When a v(Pd)^0 center (site 3 of 4) in Pd9VTa2 [#123] (vs. pure elements, 24 atoms/cell) is calculated with SevenNet-l3i5 (machine-learned potential) (remark: not the ground state), the defect formation enthalpy ΔHf is 1.91 eV.

We ran SevenNet-l3i5 (machine-learned potential) on Ni3PtAg5 [Imm2] and found that its polycrystalline shear wave velocity is 1.740 km s⁻¹ and its Debye temperature from elastic wave velocities is 234.4 K.